Simulation summary

| compound | symmetry | functional | formation energy from the elements [eV atom⁻¹] |
|---|---|---|---|
| Cs6At2Br3 | No. 12 | r2SCAN+rVV10 | -1.65 |